Within rev-vdW-DF2, Cl ingress at the Si-terminated (011) face of IrSi (axes b < a < c, 1.3 Cl atoms/nm², from its most stable site on the surface to that up to 2.15 Å deep) (remark: not checked against measurements; a whole plane shifted sideways, so it may depend on the slab's size; the saddle leads to a state with a displaced host atom) is found to have an overall energy barrier without zero-point correction of 6.76 eV, a shift in activation energy due to zero-point vibrations of 0 eV and an attempt frequency at 300 °C of 1.1e+12 s⁻¹.
Within r²SCAN, an O atom (bonded to 3 In and 1 Zn; 2.87 Å from the defect) at interstitial H (charge +1; as a hydroxyl; nearest metals In at 2.6 Å, Ga at 2.6 Å, In at 2.7 Å, In at 3.1 Å and In at 3.2 Å) in amorphous In-Ga-Zn-O (In:Ga:Zn = 2:1:3) (remark: not checked against measurements; a learned potential made the glass; includes a lasting rearrangement of the glass; without the cell's charged background, about 0.2 eV higher per unit of positive charge; with the core hole its sign may differ) is found to have an initial-state contribution to the O 1s binding energy shift from the average over O atoms in the defect-free film of -0.02 eV and an O 1s binding energy shift without final-state effects, relative to the same atom in the absence of the defect of -0.09 eV.
Within r²SCAN, manganese impurity at the CSL Σ3 (111)[1-10] symmetric tilt boundary in face-centred cubic iridium (one solute atom per 0.77 nm²) (remark: this method missed its lab check) is found to have a lowest segregation energy, referenced to a substitutional site in bulk Ir (negative values favour segregation) of -0.14 eV.
Within r²SCAN, decohesion between adjacent (100) planes in cubic scandium nitride (ScN) (Fm-3m) (cut between atomic planes 2.25 Å apart, with Sc and N outermost on both sides) is found to have an unrelaxed separation energy at an opening displacement of 1.4 Å of 2.187 J m-2, an unrelaxed separation energy at an opening displacement of 1.9 Å of 2.486 J m-2, an unrelaxed separation energy at an opening displacement of 2.6 Å of 2.665 J m-2, an unrelaxed separation energy at an opening displacement of 3.6 Å of 2.742 J m-2 and an energy per unit area to pull the two halves far apart without relaxation of 2.763 J m-2.
HF2⁻-mediated Si–Si scission of SiH3-SiH3 (a cluster representing silicon) in aqueous medium (6 further explicit waters, etchant at 1 mol/L, direct path with no adduct) was studied in r²SCAN-D4/SMD//B3LYP-D4 (remark: this method missed its lab check), where its largest free energy barrier at 25 °C measured from the reactants or any preceding minimum equals 100.2 kJ/mol and its decadic logarithm of the Eyring–Polanyi rate per bond in s⁻¹ at 25 °C with etchant at 1 mol dm⁻³ equals -4.8.
Within r²SCAN+rVV10//rev-vdW-DF2, the elementary step Si2H6* → SiH3SiH2* + H* on the Si termination of tetragonal MoSi2(112) at 5.6 nm⁻² I precoverage (1.24 nm² cell) (remark: the same calculation in rev-vdW-DF2 missed its lab check on clean surfaces' barriers; the barrier may be far too high, as the path may not begin at the reactant's lowest pose; the surface itself rearranges; the layer rearranges into a higher form than its reference, and a lower one may exist; the search may have missed a lower arrangement of the layer) is found to have a transition-state energy referenced to the vapour-phase reactant of 0.33 eV and a coverage-induced shift of the transition-state energy from its clean-surface value, both relative to the gas phase of 0.28 eV.
Within CCSD(T)//ωB97X-D3(BJ), the gas-phase dissociation CuCl(NMe3) → Cu(NMe3) + Cl (remark: not checked against measurements) is found to have a bond dissociation energy at 0 K of 5.10 eV.
Within transition-state theory on rev-vdW-DF2//r²SCAN+rVV10, the ligand transfer F* + TiCl4 → Cl* + TiFCl3, which hands Cl to a top Hf atom (originally bonded to 5 F and 3 O; already with 2 Cl in place of as many F; already 2.8 Å from its original site) on fluorinated monoclinic HfO2(-111) surface at a F coverage of 18.3 nm⁻² (1.31 nm² cell) (remark: r2SCAN+rVV10 missed its lab check on barriers; a higher saddle may lie on the way; a ligand has nearly transferred in the adsorbed state; a lower path may exist; the barrier may be largely the molecule's release from another site; the starting surface has a lower form; the surface is metastable, as it has a lower form) is found to have a log10 k_ads→TS (s⁻¹) at 150 °C, adsorbed state as reactant of -4.3, a log10 k_ads→TS (s⁻¹) at 250 °C, adsorbed state as reactant of -1.2 and a log10 k_ads→TS (s⁻¹) at 350 °C, adsorbed state as reactant of 1.0.
P21/c Hf0.5Zr0.5O2 with 6.25% of the cations replaced by Zn and 6.25% by W (stress-free, one quasi-random Hf14Zr14Zn2W2O64 cell) was studied in LDA, where its mean static dielectric constant at fixed strain equals 19.9, its lowest principal static dielectric constant at constant strain equals 16.4, its middle principal static relative permittivity at fixed strain equals 20.8 and its maximum principal static dielectric constant, strain-clamped equals 22.3.
Within r²SCAN on HSE06 geometries, Au on In's site in bixbyite In2O3 (Ia-3) (charge +1, spin 1/2, on the In site with 6 O at a mean 2.18 Å, about Ci symmetry, nucleus: In with 6 O at 2.13 to 2.23 Å, 3.87 Å from the atom with the most spin, mean of 2 alike) (remark: this charge is never the stable one; rough, as it's sensitive to the k-mesh; the isotropic part lacks core polarization) is found to have a ¹¹⁵In isotropic hyperfine constant of -21.9 MHz and a b(¹¹⁵In) (A∥ = a + 2b) of 2.67 MHz.
Within PBEsol ΔSCF on r²SCAN geometries, Cl on C's site next to P on Si's site in 4H-SiC (P63mc) (4H polytype, charge 0, on the C site with 4 Si at 1.88 to 1.90 Å and the Si site with 4 C at 1.89 to 1.90 Å, atom: Si with 3 C at 1.85 Å and 3 Si at 2.48 to 2.50 Å, 2.6 Å from the defect) (remark: such values missed their lab check; the frozen core may make Si's shifts 10 to 20% too large) is found to have a Si 2p core-level shift relative to the same site in the perfect crystal of -0.96 eV and a Si 2p XPS chemical shift vs. the mean of all silicon sites in the defect-free crystal of -0.98 eV.
Within HSE06 ΔSCF on r²SCAN geometries, a Ga atom (neighbours O at 1.89, 1.90, 1.96 and 2.02 Å; H at 1.69 Å; nearest metal In at 3.09 Å; 1.69 Å from the defect) at interstitial H (charge -1; as H on metal; nearest metals Ga at 1.7 Å, In at 1.9 Å, Ga at 3.1 Å, Ga at 3.2 Å and In at 3.2 Å) in amorphous In-Ga oxide (In:Ga = 1:2) (remark: not checked against measurements; a learned potential made the glass; usually not the lowest form at this charge; includes a lasting rearrangement of the glass; without the cell's charged background, about 0.2 eV higher per unit of positive charge) is found to have a ΔE_B(Ga 2p) with respect to the pristine-film Ga average of 0.14 eV.